Simulation summary

MgI2 in P63mc by r²SCAN+D3(BJ) (remark: doubtful: two programs disagree under rev-vdW-DF2) -> c-axis lattice thermal conductivity at room temperature 0.470 W/(m·K)